DFT results

Within HSE06 hybrid DFT, monoclinic Be<sub>2</sub>Sn<sub>2</sub>As<sub>3</sub>P [C2, monoclinic] is found to have a calculated smallest direct band-gap energy E<sub>g</sub>,dir of 1.54 eV.

triclinic RbRuOF<sub>5</sub> [P1, triclinic] was studied in HSE06 hybrid DFT, where its calculated smallest direct band-gap energy E<sub>g</sub>,dir equals 2.27 eV.

Within HSE06 hybrid DFT, monoclinic Y<sub>2</sub>AlTeSeBr<sub>3</sub>Cl<sub>2</sub> [C2, monoclinic] is found to have a calculated smallest direct band-gap energy E<sub>g</sub>,dir of 3.65 eV.

Within HSE06 hybrid DFT, LiBe2InTe4 [I-42m] is found to have a calculated smallest direct band-gap energy E<sub>g</sub>,dir of 2.68 eV, a D<sub>calc</sub> of 4.99 g/cm^3 and an energy relative to the most stable decomposition products of 50 meV/atom.

Within HSE06 hybrid DFT, rhombohedral BiBO<sub>3</sub> [R-3c, rhombohedral] is found to have a calculated smallest direct band-gap energy E<sub>g</sub>,dir of 4.45 eV.

Within r2SCAN+rVV10, orthorhombic Cs<sub>2</sub>GeI<sub>2</sub>Cl<sub>2</sub> [Cmcm, orthorhombic] is found to have a calculated smallest direct band-gap energy E<sub>g</sub>,dir of 2.54 eV.

As measured, AlAs (F-43m) has a smallest direct gap of 3.0 eV (300 K). Within r2SCAN meta-GGA, orthorhombic AlAs [Pbam, orthorhombic] is found to have a calculated smallest direct band-gap energy E<sub>g</sub>,dir of 2.08 eV.

triclinic Be<sub>2</sub>Zn<sub>7</sub>As<sub>6</sub> [P-1, triclinic] was studied in HSE06 hybrid DFT, where its calculated smallest direct band-gap energy E<sub>g</sub>,dir equals 1.29 eV.

monoclinic CoCr(BO<sub>3</sub>)<sub>2</sub> [P2/c, monoclinic] was studied in r2SCAN+U, where its calculated smallest direct band-gap energy E<sub>g</sub>,dir equals 1.75 eV.

Hf3TiO8 [P-1] was studied in HSE06 hybrid DFT, where its calculated smallest direct band-gap energy E<sub>g</sub>,dir equals 4.66 eV.

Within r2SCAN+rVV10, cubic Cu<sub>3</sub>TaTe<sub>4</sub> [P-43m, cubic] is found to have a calculated smallest direct band-gap energy E<sub>g</sub>,dir of 1.75 eV.

Within HSE06 hybrid DFT, triclinic CuWMoO<sub>7</sub> [P-1, triclinic] is found to have a calculated smallest direct band-gap energy E<sub>g</sub>,dir of 2.86 eV.

tetragonal Be<sub>2</sub>SiTe<sub>4</sub> [I-4, tetragonal] was studied in HSE06 hybrid DFT, where its calculated smallest direct band-gap energy E<sub>g</sub>,dir equals 1.84 eV.

Within r2SCAN+U, tetragonal RbFeO<sub>2</sub> [P4<sub>1</sub>2<sub>1</sub>2, tetragonal] is found to have a calculated smallest direct band-gap energy E<sub>g</sub>,dir of 3.65 eV.

triclinic Tl<sub>2</sub>PdAs<sub>4</sub>Se<sub>6</sub>S<sub>2</sub> [P-1, triclinic] was studied in HSE06 hybrid DFT, where its calculated smallest direct band-gap energy E<sub>g</sub>,dir equals 1.63 eV and its calculated band gap in the presence of spin-orbit coupling equals 1.45 eV.

monoclinic Pb<sub>2</sub>Te<sub>7</sub>O<sub>16</sub> [C2, monoclinic] was studied in HSE06 hybrid DFT, where its calculated smallest direct band-gap energy E<sub>g</sub>,dir equals 3.87 eV, its calculated band gap in the presence of spin-orbit coupling equals 3.80 eV, its D<sub>calc</sub> equals 5.41 g/cm^3 and its energy relative to the most stable decomposition products equals 61 meV/atom.